We ran DFT-r2SCAN on LiMgH3 [R3c] (remark: without LO-TO splitting) and found that its top optical phonon is 1430 cm⁻¹.